Simulation summary

Within optB86b-vdW, a (100)-oriented surface of PPd₂Sn (Pnma, No. 62) (13.8 Å film) is found to have a vacuum work function of 4.5 eV. Within GGA-PBEsol, a thin (010)-oriented layer of BiMg₅Rh₆ (about 13 Å thick ({110} on the underlying cubic axes), with Cd for the outermost Mg) is found to have a vacuum work function of 4.6 eV. A thin (110)-oriented layer of GePtRu₃Si₃ (about 11 Å thick) was studied in DFT-LDA, where its vacuum work function equals 5.1 eV. The (11-20) surface of RuRh2Pd (R-3m) (4.0 Å film) was studied in HSE06 hybrid DFT, where its vacuum work function equals 4.1 eV. Within r2SCAN meta-GGA, the (110) surface of RuCo2Al3 (P4/mmm) (8.2 Å film) (remark: doubtful: the cells may be in different spin or electronic states, so their differences needn't come from the stated change) is found to have a vacuum work function of 4.8 eV. A (010)-oriented surface of SnTi₃ (Cmcm, No. 63) (5.2 Å film) was studied in HSE06 hybrid DFT, where its vacuum work function equals 4.3 eV. Within GGA-PBEsol, the (10-10) surface of Ti3N (R-3c) (7.3 Å film) is found to have a vacuum work function of 3.2 eV. A (110)-oriented surface of HfP₂Sc (I4₁/amd, No. 141) (5.5 Å film) was studied in DFT-LDA, where its vacuum work function equals 4.0 eV. Within GGA-PBEsol, a (001)-oriented surface of AlCoTi (Cmcm, No. 63) (10.0 Å film) is found to have a vacuum work function of 4.1 eV. A (001)-oriented surface of CaP₂Pd₄ (P4₂/mnm, No. 136) (9.2 Å film) was studied in r2SCAN-L, where its vacuum work function equals 4.1 eV. A (101)-oriented surface of GaZnZr₄ (P4/mcc, No. 124) (6.1 Å film) was studied in HSE06 hybrid DFT, where its vacuum work function equals 3.6 eV. Within GGA-PBEsol, a (100)-oriented surface of BaGa₂Ge₂ (I4/mmm, No. 139) (4.5 Å film) is found to have a vacuum work function of 3.6 eV. A (001) film of Ba3Pd3Cu (about 15 Å thick (on the ordered crystal's own axes), with Au for the outermost Pd) was studied in r2SCAN meta-GGA, where its vacuum work function equals 2.3 eV. A (101̄0)-oriented surface of D019 Fe₃Ge (13.1 Å film) was studied in r2SCAN meta-GGA, where its vacuum work function equals 4.7 eV. A (112̄0)-oriented surface of IrMg₄PtSi₂ (P6̄m2, No. 187) (4.2 Å film) was studied in r2SCAN meta-GGA, where its vacuum work function equals 4.0 eV. The (101) surface of VMo2B2 (P4/mbm) (5.5 Å film) was studied in r2SCAN+SOC, where its vacuum work function equals 4.0 eV. Within GAM, the (010) surface of Sc2CoSiGe (C2/m) (3.9 Å film) is found to have a vacuum work function of 3.7 eV. Within r2SCAN meta-GGA, a (110)-oriented surface of AuPt₃ (P4/mmm, No. 123) (7.9 Å film) is found to have a vacuum work function of 5.6 eV. The (010) surface of Ir7Rh3 (C2/m) (7.6 Å film) was studied in DFT-LDA, where its vacuum work function equals 5.8 eV. Within r2SCAN+SOC, a (100)-oriented surface of RuSn₂ (I4/mcm, No. 140) (6.4 Å film) is found to have a vacuum work function of 4.1 eV. Within r2SCAN+rVV10+SOC, a (0001)-oriented surface of Bi₂NTi₆ (P3̄m1, No. 164) (4.8 Å film) is found to have a vacuum work function of 4.0 eV. Within DFT-LDA, the (010) surface of La2Fe2Al2C (C2/m) (8.4 Å film) is found to have a vacuum work function of 3.7 eV. Within HSE06 hybrid DFT, a (100)-oriented surface of AlCo₂Zr₂ (P4/mbm, No. 127) (13.7 Å film) is found to have a vacuum work function of 3.5 eV. Within r2SCAN meta-GGA, a thin (001)-oriented layer of Pd₄W (about 8 Å thick) is found to have a vacuum work function of 4.9 eV.